First-principles data

According to rev-vdW-DF2, the dissociation step *CH<sub>2</sub>C(O)CHC(C)O → *CH<sub>2</sub>C(O)CHCO + *C on the (0001) facet of Ru (remark: not checked against measurements) has an energy change of the surface reaction, each species adsorbed on its own of -0.44 eV.
According to rev-vdW-DF2, the surface reaction BH<sub>2</sub>_ads → BH_ads + H_ads on single-crystal Mo(321) (remark: not checked against measurements) has an energy change of the surface reaction, each species adsorbed on its own of -0.11 eV.